First-principles data

At the DFT (PBEsol) level, MgZnSi2O6 (Cm) (-1% uniaxial strain along [010]) shows a longest distance from Si to its first shell of neighbours of 1.695 Å and a mean transverse strain of 0.316 %.
According to MACE-MPA-0 (machine-learned potential), PtNiGeSi (Pm) (-1% biaxial strain in the (010) plane) has a volume of 14.4 Å³/atom.
At the r2SCAN meta-GGA level, TlBiSe2 (R-3m) (on the lattice of TlBiS2) shows a mean distance to the nearest neighbour of 2.965 Å and a mean distance from the Se site to its 6 nearest neighbours of 3.021 Å.
At the DFT-LDA level, ScAl2InO6 (scandium aluminum indium oxide) (R3) shows a mean electron effective mass of 0.43 m_e.
At the DFT-LDA level, GeSi3C3Sn (Pm) shows a volume of 13.6 Å³/atom.
According to SevenNet-0 (machine-learned potential), Ce2InO2 (cerium indium oxide) (I4/mmm) has a bulk modulus of 73 GPa.
According to DFT (PBE), MnCoSn2O6 (manganese cobalt tin oxide) (R3) (ε_biax = -1.2% in the (0001) plane) has a net magnetic moment of 0.19 μB/atom.
According to DFT-LDA, ZrMoN2 (zirconium molybdenum nitride) (P-6m2) (remark: doubtful: it includes the strain energy of another functional's geometry) has a formation energy of -1.46 eV/atom.